Al3Cu in Pm-3m by DFT-PBE (remark: doubtful: it includes the strain energy of another functional's geometry) -> alloy formation energy referenced to the Fm-3m phases of aluminum and copper -41.56 meV/atom
AlCu in P4/mmm by PET-OMat-S (machine-learned potential) (remark: doubtful: the cell and its end members may not have kept one structure) -> alloy formation energy referenced to the Fm-3m phases of aluminum and copper -169.3 meV/atom